Calculations on intermetallic Ni4Zn3Al (I4/mmm, No. 139) (pressurized to 5 GPa) with HSE06 yield a volume of 11 Å³ per atom.

Calculations on intermetallic PdAuCu2 (R3m, No. 160) with PET-OMat-S (machine-learned potential) yield a volume of 14 Å³ per atom.